Simulation summary

crystal, symmetry, system, functional, remark, result
AsLaRh, "I41md, no. 109", at the r2SCAN equilibrium geometry, HSE06 + Boltzmann transport with a constant mean free path, the same calculation in r2SCAN missed its lab check, apparent carrier density from the size of the mean Hall coefficient at 295 K 1.95 ×10²² cm⁻³; Hall mobility at 295 K per nm of mean free path 1.46 cm²/(V s)
fcc HPd, -, at the r2SCAN equilibrium geometry, r2SCAN + Boltzmann transport with a constant mean free path, this method missed its lab check; the lattice has imaginary phonons at 295 K in one or more functionals, apparent carrier density from the size of the mean Hall coefficient at 295 K 24.7 ×10²² cm⁻³; Hall mobility at 295 K per nm of mean free path 0.282 cm²/(V s)
α-NbPd3, -, at the r2SCAN equilibrium geometry, r2SCAN + Boltzmann transport with a constant mean free path, "this method missed its lab check; the bands' parts of the mean Hall coefficient nearly cancel, so unequal scattering could change even its sign", apparent carrier density from the size of the mean Hall coefficient at 295 K 15.8 ×10²² cm⁻³; Hall mobility at 295 K per nm of mean free path 0.296 cm²/(V s)
Al3CuLa, "I4mm, no. 107", at the r2SCAN equilibrium geometry, r2SCAN+SOC + Boltzmann transport with a constant mean free path, the same calculation in r2SCAN missed its lab check, apparent carrier density from the size of the mean Hall coefficient at 295 K 1.48 ×10²² cm⁻³; Hall mobility at 295 K per nm of mean free path 2.09 cm²/(V s)
Au2Bi, "Fd-3m, no. 227", at the r2SCAN equilibrium geometry, r2SCAN+SOC + Boltzmann transport with a constant mean free path, the same calculation in r2SCAN missed its lab check, apparent carrier density from the size of the mean Hall coefficient at 295 K 2.01 ×10²² cm⁻³; Hall mobility at 295 K per nm of mean free path 1.33 cm²/(V s)
Nb4B3C2, Cmcm, "r2SCAN structure, axes c < a < b", PBEsol + Boltzmann transport with a constant mean free path, the same calculation in r2SCAN missed its lab check; so anisotropic that a polycrystal's value can lie far from the mean, apparent carrier density from the size of the mean Hall coefficient at 295 K 1.30 ×10²² cm⁻³; Hall mobility at 295 K per nm of mean free path 2.26 cm²/(V s)
rock-salt YTe, Fm-3m, r2SCAN structure, LAK + Boltzmann transport with a constant mean free path, "the same calculation in r2SCAN missed its lab check; without dispersion, so weakly bound layers or chains may lie too far apart; the lattice has imaginary phonons at 295 K in one or more functionals", apparent carrier density from the size of the mean Hall coefficient at 295 K 2.15 ×10²² cm⁻³; Hall mobility at 295 K per nm of mean free path 2.39 cm²/(V s)
B2C2Lu, "P4/mbm, no. 127", at the r2SCAN equilibrium geometry, LAK + Boltzmann transport with a constant mean free path, the same calculation in r2SCAN missed its lab check, apparent carrier density from the size of the mean Hall coefficient at 295 K 2.33 ×10²² cm⁻³; Hall mobility at 295 K per nm of mean free path 1.77 cm²/(V s)
ThSi2-type YSi2, I41/amd, r2SCAN structure, PBEsol + Boltzmann transport with a constant mean free path, the same calculation in r2SCAN missed its lab check, apparent carrier density from the size of the mean Hall coefficient at 295 K 2.10 ×10²² cm⁻³; Hall mobility at 295 K per nm of mean free path 2.44 cm²/(V s)
CaMgPd, Pnma, "r2SCAN structure, axes b < a < c", r2SCAN+SOC + Boltzmann transport with a constant mean free path, the same calculation in r2SCAN missed its lab check, apparent carrier density from the size of the mean Hall coefficient at 295 K 7.11 ×10²² cm⁻³; Hall mobility at 295 K per nm of mean free path 0.530 cm²/(V s)
NiScSn, "P-62m, no. 189", at the r2SCAN equilibrium geometry, r2SCAN+SOC + Boltzmann transport with a constant mean free path, the same calculation in r2SCAN missed its lab check; so anisotropic that a polycrystal's value can lie far from the mean, apparent carrier density from the size of the mean Hall coefficient at 295 K 0.366 ×10²² cm⁻³
GeLiRh2, "Fm-3m, no. 225", at the r2SCAN equilibrium geometry, HSE06 + Boltzmann transport with a constant mean free path, the same calculation in r2SCAN missed its lab check, apparent carrier density from the size of the mean Hall coefficient at 295 K 2.09 ×10²² cm⁻³; Hall mobility at 295 K per nm of mean free path 2.71 cm²/(V s)
Ta6Zn7, "R-3m, no. 166", at the r2SCAN equilibrium geometry, PBEsol + Boltzmann transport with a constant mean free path, the same calculation in r2SCAN missed its lab check, apparent carrier density from the size of the mean Hall coefficient at 295 K 0.828 ×10²² cm⁻³; Hall mobility at 295 K per nm of mean free path 2.65 cm²/(V s)
Au5Ba, "P6/mmm, no. 191", at the r2SCAN equilibrium geometry, r2SCAN + Boltzmann transport with a constant mean free path, this method missed its lab check; so anisotropic that a polycrystal's value can lie far from the mean, apparent carrier density from the size of the mean Hall coefficient at 295 K 4.23 ×10²² cm⁻³; Hall mobility at 295 K per nm of mean free path 1.10 cm²/(V s)
NbPdSi, "Pnma, no. 62", "DFT-r2SCAN optimised structure, b_0 < a_0 < c_0", r2SCAN + Boltzmann transport with a constant mean free path, "this method missed its lab check; the bands' parts of the mean Hall coefficient nearly cancel, so unequal scattering could change even its sign", apparent carrier density from the size of the mean Hall coefficient at 295 K 2.15 ×10²² cm⁻³; Hall mobility at 295 K per nm of mean free path 1.55 cm²/(V s)
Au2Si2Sr, "I4/mmm, no. 139", at the r2SCAN equilibrium geometry, HSE06 + Boltzmann transport with a constant mean free path, the same calculation in r2SCAN missed its lab check, apparent carrier density from the size of the mean Hall coefficient at 295 K 59.4 ×10²² cm⁻³; Hall mobility at 295 K per nm of mean free path 0.0712 cm²/(V s)
Ge2LaNi2, "I4/mmm, no. 139", at the r2SCAN equilibrium geometry, PBEsol + Boltzmann transport with a constant mean free path, the same calculation in r2SCAN missed its lab check, apparent carrier density from the size of the mean Hall coefficient at 295 K 4.64 ×10²² cm⁻³; Hall mobility at 295 K per nm of mean free path 1.21 cm²/(V s)
LaCo2B2, I4/mmm, r2SCAN structure, LAK + Boltzmann transport with a constant mean free path, the same calculation in r2SCAN missed its lab check, apparent carrier density from the size of the mean Hall coefficient at 295 K 2.86 ×10²² cm⁻³; Hall mobility at 295 K per nm of mean free path 1.45 cm²/(V s)
Zr3Rh5, Cmcm, "r2SCAN structure, axes b < c < a", HSE06 + Boltzmann transport with a constant mean free path, the same calculation in r2SCAN missed its lab check, apparent carrier density from the size of the mean Hall coefficient at 295 K 5.17 ×10²² cm⁻³; Hall mobility at 295 K per nm of mean free path 0.453 cm²/(V s)
1T-CNb2S2, -, at the r2SCAN equilibrium geometry, LAK + Boltzmann transport with a constant mean free path, "the same calculation in r2SCAN missed its lab check; without dispersion, so weakly bound layers or chains may lie too far apart; so anisotropic that a polycrystal's value can lie far from the mean; numerically unsure, as it hardly conducts in one direction", apparent carrier density from the size of the mean Hall coefficient at 295 K 1.29 ×10²² cm⁻³
thiospinel Co2NiS4, -, at the r2SCAN equilibrium geometry, PBEsol + Boltzmann transport with a constant mean free path, the same calculation in r2SCAN missed its lab check, apparent carrier density from the size of the mean Hall coefficient at 295 K 0.999 ×10²² cm⁻³; Hall mobility at 295 K per nm of mean free path 2.53 cm²/(V s)
La3Ni3Zn, Cmcm, "r2SCAN structure, axes a < b < c", PBEsol + Boltzmann transport with a constant mean free path, the same calculation in r2SCAN missed its lab check, apparent carrier density from the size of the mean Hall coefficient at 295 K 3.04 ×10²² cm⁻³; Hall mobility at 295 K per nm of mean free path 1.04 cm²/(V s)
AsF6Hg2, "C2/m, no. 12", "r2SCAN cell and atomic positions, with b > c > a", HSE06 + Boltzmann transport with a constant mean free path, "the same calculation in r2SCAN missed its lab check; without dispersion, so weakly bound layers or chains may lie too far apart; so anisotropic that a polycrystal's value can lie far from the mean; numerically unsure, as it hardly conducts in one direction", apparent carrier density from the size of the mean Hall coefficient at 295 K 0.291 ×10²² cm⁻³
L12 In3Y, -, at the r2SCAN equilibrium geometry, HSE06 + Boltzmann transport with a constant mean free path, the same calculation in r2SCAN missed its lab check, apparent carrier density from the size of the mean Hall coefficient at 295 K 6.45 ×10²² cm⁻³; Hall mobility at 295 K per nm of mean free path 0.862 cm²/(V s)
LaRh3Si2, Imma, "r2SCAN structure, axes c < a < b", r2SCAN+SOC + Boltzmann transport with a constant mean free path, the same calculation in r2SCAN missed its lab check; so anisotropic that a polycrystal's value can lie far from the mean, apparent carrier density from the size of the mean Hall coefficient at 295 K 0.300 ×10²² cm⁻³; Hall mobility at 295 K per nm of mean free path 5.26 cm²/(V s)
GeNiTa, "Pnma, no. 62", "DFT-r2SCAN optimised structure, b_0 < a_0 < c_0", r2SCAN + Boltzmann transport with a constant mean free path, this method missed its lab check, apparent carrier density from the size of the mean Hall coefficient at 295 K 2.53 ×10²² cm⁻³; Hall mobility at 295 K per nm of mean free path 1.28 cm²/(V s)
Ga10La2Ni, "I4/mmm, no. 139", at the r2SCAN equilibrium geometry, HSE06 + Boltzmann transport with a constant mean free path, the same calculation in r2SCAN missed its lab check; so anisotropic that a polycrystal's value can lie far from the mean, apparent carrier density from the size of the mean Hall coefficient at 295 K 0.668 ×10²² cm⁻³; Hall mobility at 295 K per nm of mean free path 3.34 cm²/(V s)
full-Heusler HfNi2Sn, "Fm-3m, no. 225", at the r2SCAN equilibrium geometry, PBEsol + Boltzmann transport with a constant mean free path, the same calculation in r2SCAN missed its lab check, apparent carrier density from the size of the mean Hall coefficient at 295 K 2.02 ×10²² cm⁻³; Hall mobility at 295 K per nm of mean free path 2.32 cm²/(V s)
NaCl-type SY, -, at the r2SCAN equilibrium geometry, LAK + Boltzmann transport with a constant mean free path, the same calculation in r2SCAN missed its lab check, apparent carrier density from the size of the mean Hall coefficient at 295 K 2.97 ×10²² cm⁻³; Hall mobility at 295 K per nm of mean free path 2.10 cm²/(V s)
Ga3Ni2, "P-3m1, no. 164", at the r2SCAN equilibrium geometry, LAK + Boltzmann transport with a constant mean free path, the same calculation in r2SCAN missed its lab check, apparent carrier density from the size of the mean Hall coefficient at 295 K 2.32 ×10²² cm⁻³; Hall mobility at 295 K per nm of mean free path 1.92 cm²/(V s)
BaZn5, "Cmcm, no. 63", "DFT structure at the r2SCAN level, a axis longest and c shortest", r2SCAN+SOC + Boltzmann transport with a constant mean free path, the same calculation in r2SCAN missed its lab check, apparent carrier density from the size of the mean Hall coefficient at 295 K 1.43 ×10²² cm⁻³; Hall mobility at 295 K per nm of mean free path 2.24 cm²/(V s)
B2 CdSr, -, at the r2SCAN equilibrium geometry, HSE06 + Boltzmann transport with a constant mean free path, the same calculation in r2SCAN missed its lab check, apparent carrier density from the size of the mean Hall coefficient at 295 K 7.96 ×10²² cm⁻³; Hall mobility at 295 K per nm of mean free path 0.572 cm²/(V s)